Calculations on a 2D form of ordered SnS0.5Se1.5 (Pm, no. 6) (1L nanosheet) with PBE0@PBE (remark: doubtful) yield an E_vac − E_VBM of 7.0 eV.